With transition-state theory on r²SCAN+rVV10, we obtain for a single Sn atom adsorbed at an A-type, square-microfaceted step of Ir(111) (remark: this method missed its lab check on barriers) a hop-over (roll-over) step-descent rate per path at 25 °C of 4.3e+09 s⁻¹, a hop-over (roll-over) step-descent rate per path at 100 °C of 1.4e+10 s⁻¹ and a hop-over (roll-over) step-descent rate per path at 250 °C of 5.2e+10 s⁻¹. With transition-state theory on PBEsol with r²SCAN+rVV10's prefactor, we obtain for a single Bi adatom at a close-packed step on vicinal Mo(110) (remark: the same calculation in r2SCAN+rVV10 missed its lab check on barriers) a hop-over (roll-over) step-descent rate per path at 25 °C of 0.011 s⁻¹, a hop-over (roll-over) step-descent rate per path at 100 °C of 7.2 s⁻¹, a hop-over (roll-over) step-descent rate per path at 250 °C of 12000 s⁻¹ and a hop-over (roll-over) step-descent rate per path at 400 °C of 730000 s⁻¹. With transition-state theory on RPBE with r²SCAN+rVV10's prefactor, we obtain for a single Nb atom adsorbed at an A-type, square-microfaceted step of Ag(111) (remark: the same calculation in r2SCAN+rVV10 missed its lab check on barriers; the adatom is metastable, as it's lower once it enters or rearranges the surface) a hop-over (roll-over) step-descent rate per path at 25 °C of 30 s⁻¹, a hop-over (roll-over) step-descent rate per path at 100 °C of 4400 s⁻¹, a hop-over (roll-over) step-descent rate per path at 250 °C of 1.3e+06 s⁻¹ and a hop-over (roll-over) step-descent rate per path at 400 °C of 3e+07 s⁻¹.